Simulation summary

mBEEF predicts that rhombohedral Sn₂AsPS₆ [R3] (remark: doubtful) has a mean electron mass of 0.51 m_e.